First-principles data

a shorted capacitor of tetragonal (P4mm) KNbO3 (001) between Pd(001) electrodes, 17 cation planes thick, ending in NbO2, fcc Pd strained to fit the film, abrupt single-domain model; PBEsol on r2SCAN+rVV10 geometries (remark: the same calculation in r2SCAN+rVV10 missed its lab check; sensitive to the k-mesh; carriers spilled into the film in r2SCAN+rVV10, so barriers and fields reflect a pinned band edge, not the interface; includes any change in the interface's bonding); ΔΦB for electrons (P away from electrode − P toward electrode) 0.34 eV
a shorted capacitor of tetragonal (P4mm) BaTiO3 (001) between RuO2-ended SrRuO3(001) electrodes, 17 cation planes thick, ending in BaO, at -1% biaxial strain, cubic perovskite SrRuO3 strained to fit the film, abrupt single-domain model; r2SCAN+rVV10 (remark: this method missed its lab check; sensitive to spin; a band edge is near the Fermi level in r2SCAN+rVV10, so carriers may spill into the film; includes any change in the interface's bonding); ΔΦB for electrons (P away from electrode − P toward electrode) 0.99 eV; ferroelectric modulation of the electron barrier height after scaling to a thick film (polarisation away from minus towards the electrode) 1.47 eV; effective charge-screening length l_eff 0.165 Å
short-circuited TiN(111)/wz-AlN(0001)/TiN(111) heterostructure with each electrode terminated by its Ti plane, 16 cation layers thick, rock-salt TiN strained to match the film, abrupt interfaces, single domain; PBEsol with a finer k-mesh on r2SCAN+rVV10 geometries (remark: the same calculation in r2SCAN+rVV10 missed its lab check; sensitive to spin; includes any change in the interface's bonding); ΔΦB for electrons (P away from electrode − P toward electrode) -0.28 eV
a shorted capacitor of wurtzite Al0.67Sc0.33N (0001) between Ru(0001) electrodes, 6 cation planes thick, ordered alloy with zigzag chains of the rarer cation, hcp Ru strained to fit the film, abrupt single-domain model; TASK on r2SCAN+rVV10 geometries (remark: the same calculation in r2SCAN+rVV10 missed its lab check; the film is so thin that its interfaces distort its middle; includes any change in the interface's bonding); ΔΦB for electrons (P away from electrode − P toward electrode) -0.52 eV
shorted ferroelectric capacitor with P4mm PbTiO3(001) meeting the terminal Rh plane of RhAl(001) at both interfaces, 17 cation layers, PbO-terminated, CsCl-type RhAl strained to match the film, abrupt interfaces, single domain; r2SCAN+rVV10 (remark: this method missed its lab check; the electrode is strained by up to 7.8%; includes any change in the interface's bonding); ΔΦB for electrons (P away from electrode − P toward electrode) 0.26 eV; ferroelectric modulation of the electron barrier height after scaling to a thick film (polarisation away from minus towards the electrode) 0.27 eV; effective charge-screening length l_eff 0.013 Å
Pt(001)/P4mm-BaTiO3(001)/Pt(001) junction in short circuit, 13 cation planes thick, ending in TiO2, fcc Pt strained to fit the film, abrupt single-domain model; LDA on r2SCAN+rVV10 geometries (remark: the same calculation in r2SCAN+rVV10 missed its lab check; carriers spilled into the film in r2SCAN+rVV10, so barriers and fields reflect a pinned band edge, not the interface; includes any change in the interface's bonding); ΔΦB for electrons (P away from electrode − P toward electrode) 0.45 eV
a shorted capacitor of tetragonal (P4mm) BaTiO3 (001) between Ru-ended RuAl(001) electrodes, 16 cation planes thick, ending in TiO2 below and BaO above, CsCl-type RuAl strained to fit the film, abrupt single-domain model, at the bottom electrode; PBEsol on r2SCAN+rVV10 geometries (remark: the same calculation in r2SCAN+rVV10 missed its lab check; the electrode is strained by up to 5.9%; carriers spilled into the film in r2SCAN+rVV10, so barriers and fields reflect a pinned band edge, not the interface; includes any change in the interface's bonding); ΔΦB for electrons (P away from electrode − P toward electrode) 0.54 eV
MFM capacitor at V = 0 (film: Pca21 ZrO2 (001), both electrodes: Rh (111)), 8 cation monolayers, single-domain state, abrupt contacts to face-centred cubic Rh strained onto the film, P defined relative to centrosymmetric cubic fluorite; TASK on r2SCAN+rVV10 geometries (remark: the same calculation in r2SCAN+rVV10 missed its lab check; includes any change in the interface's bonding); ΔΦB for electrons (P away from electrode − P toward electrode) -0.43 eV
MFM capacitor at V = 0 (film: Pca21 Hf0.5Zr0.5O2 (001), both electrodes: Mo (110)), 8 cation planes thick, ordered alloy, bcc Mo strained to fit the film, abrupt single-domain model, polarization counted from cubic fluorite, with 1/2 N added for each outermost cation at its top interface, at the top electrode; PBEsol on r2SCAN+rVV10 geometries (remark: the same calculation in r2SCAN+rVV10 missed its lab check; includes any change in the interface's bonding); ΔΦB for electrons (P away from electrode − P toward electrode) -0.09 eV
Pca2_1 Hf0.5Zr0.5O2(001) ferroelectric capacitor with Rh(001) electrodes under short-circuit boundary conditions, monodomain ordered-alloy ferroelectric 8 cation layers thick, fcc Rh constrained to its in-plane lattice, abrupt interfaces, polarization with respect to Fm-3m fluorite; PBEsol on r2SCAN+rVV10 geometries (remark: the same calculation in r2SCAN+rVV10 missed its lab check; the electrode is strained by up to 6.2%; an electrode reconstructed; includes any change in the interface's bonding); ΔΦB for electrons (P away from electrode − P toward electrode) -0.37 eV
(0001)-oriented wurtzite Al0.67Sc0.33N between shorted (111)-oriented platinum electrodes, 10 cation monolayers, chemically ordered with zigzag rows of the minor cation, single-domain state, abrupt contacts to fcc Pt strained onto the film; spin-polarized r2SCAN+rVV10 on geometries relaxed without spin (remark: the same calculation in r2SCAN+rVV10 missed its lab check; includes any change in the interface's bonding); ΔΦB for electrons (P away from electrode − P toward electrode) -0.32 eV
MFM capacitor at V = 0 (film: Pca21 Hf0.5Zr0.5O2 (111), both electrodes: Ru (0001)), 6 cation planes thick, ordered alloy, hcp Ru strained to fit the film, abrupt single-domain model, polarization counted from cubic fluorite, with 1/2 O removed and 1/2 N added for each outermost cation at its top interface, at the top electrode; r2SCAN+rVV10 (remark: this method missed its lab check; includes any change in the interface's bonding); ΔΦB for electrons (P away from electrode − P toward electrode) 0.04 eV; ferroelectric modulation of the electron barrier height after scaling to a thick film (polarisation away from minus towards the electrode) 0.04 eV; effective charge-screening length l_eff 0.006 Å
MFM capacitor at V = 0 (film: Pca21 Hf0.5Zr0.5O2 (001), both electrodes: W (110)), 8 cation planes thick, ordered alloy, bcc W strained to fit the film, abrupt single-domain model, polarization counted from cubic fluorite, with 1/2 O removed for each outermost cation at its top interface, at the top electrode; PBEsol on r2SCAN+rVV10 geometries (remark: the same calculation in r2SCAN+rVV10 missed its lab check; includes any change in the interface's bonding); ΔΦB for electrons (P away from electrode − P toward electrode) 0.50 eV
shorted PbTiO3 FeCAP (P4mm phase, (001) orientation) with SrO-terminated SrNbO3(001) on both sides, film: 17 cation layers, termination: TiO2, electrodes: SrNbO3 (cubic perovskite) strained to the film, model: abrupt single-domain; LDA on r2SCAN+rVV10 geometries (remark: the same calculation in r2SCAN+rVV10 missed its lab check; sensitive to the k-mesh; carriers spilled into the film in r2SCAN+rVV10, so barriers and fields reflect a pinned band edge, not the interface; includes any change in the interface's bonding); ΔΦB for electrons (P away from electrode − P toward electrode) 0.54 eV
(0001)-oriented wurtzite Al0.75Sc0.25N between shorted (110)-oriented molybdenum electrodes, single-domain ordered alloy film of 8 cation planes, less abundant cation in zigzag chains, atomically sharp contacts to bcc molybdenum strained to the film; LDA on r2SCAN+rVV10 geometries (remark: the same calculation in r2SCAN+rVV10 missed its lab check; the electrode is strained by up to 6.3%; includes any change in the interface's bonding); ΔΦB for electrons (P away from electrode − P toward electrode) -0.72 eV
short-circuited TiB2(0001)/Pca2_1-Hf0.5Zr0.5O2(001)/TiB2(0001) heterostructure with each electrode terminated by its B plane, thickness = 8 cation planes, ordered alloy configuration, misfit strain applied to the AlB2-type TiB2 electrodes, abrupt interfaces and a single domain assumed, polarization w.r.t. nonpolar cubic fluorite; RPBE on r2SCAN+rVV10 geometries (remark: the same calculation in r2SCAN+rVV10 missed its lab check; includes any change in the interface's bonding); ΔΦB for electrons (P away from electrode − P toward electrode) -0.60 eV